Calculated properties

At the DFT (r2SCAN) level, Hf2CaSrO6 [Pmn21] shows a B0 of 167 GPa.